Simulation summary

r2SCAN predicts that Sr7Mo4O19 [C2/m] has a volume of 13.2 Å³/atom.
r2SCAN predicts that YHf4N6 [Cmcm] has a volume of 12.4 Å³/atom.
r2SCAN gives Lu2HgO4 [Fd-3m, No. 227] a volume of 15.0 Å³/atom.
r2SCAN predicts that MnFeAl [Pnma] has a volume of 13.2 Å³/atom.